First-principles data

[rev-vdW-DF2] α-cristobalite SiO2(101) slab bearing 4.9 single silanols (≡Si-OH) per square nanometer of surface, band of the symmetric C-H stretch of CH3 bonded to Si (3 modes per cell) at the reacting site before the step O-SiMe3* + SiH2Cl2 → O-SiH2Cl* + SiMe3Cl (earlier: SiMe3(NMe2) binds at O-H and loses NMe2 as HNMe2), cell area 1.6 nm²: mean bond distance of the stretching bonds = 1.103 angstrom
[r2SCAN+rVV10] clean Si(001)-(2×1) surface, band of the symmetric Si-H stretch of SiH2 bonded to Cl and Ge (one mode per cell) at the reacting site after the step SiH3Cl(g) → SiH2Cl* + H* (at neighbouring atoms of two dimers in one row (bare Si and bare Ge)), cell area 2.4 nm² (remark: the product may have lower forms): mean bond distance of the stretching bonds = 1.481 angstrom, longitudinal interatomic force constant (Cartesian IFC) of the bond = 17.1 eV/Å²